DFT results

MFM capacitor at V = 0 (film: Pca21 Hf0.5Zr0.5O2 (001), both electrodes: W (110)), 8 cation planes thick, ordered alloy, bcc W strained to fit the film, abrupt single-domain model, polarization counted from cubic fluorite, with Nb in place of all the outermost cations and 1/2 O added for each outermost cation at its top interface, polarized toward the top interface
functional: LDA on r2SCAN+rVV10 geometries
remark: not checked against measurements
top-interface n-type SBH change from its stoichiometric value: -0.31 eV

MFM capacitor at V = 0 (film: Pca21 Hf0.5Zr0.5O2 (001), both electrodes: Mo (110)), 8 cation planes thick, ordered alloy, bcc Mo strained to fit the film, abrupt single-domain model, polarization counted from cubic fluorite, with 1/2 O removed and 1/2 F added for each outermost cation at its top interface, polarized toward the top interface
functional: LDA on r2SCAN+rVV10 geometries
remark: not checked against measurements
top-interface n-type SBH change from its stoichiometric value: 0.09 eV